Computed values

When Sb substituting for Si in Si2CO6 (space group C2) (25% Sb) is calculated with DFT (PBE), the theoretical largest energy gap near the Fermi level is 3.009 eV and the theoretical ε(lowest unoccupied) − ε(highest occupied) is 0.427 eV.